In2PtLi [Fm-3m, No. 225] / LDA / volume: 16.7 Å³/atom
Mg4STe3 [P3m1, No. 156] / PET-OMat-S (machine-learned potential) / volume: 31.4 Å³/atom